First-principles data

NaSrSbCl6 (space group P312)
functional: DFT-HSE06
computed band gap: 4.24 eV

Ca3CdS4 (space group No. 47)
functional: evGW0@r2SCAN
computed band gap: 3.75 eV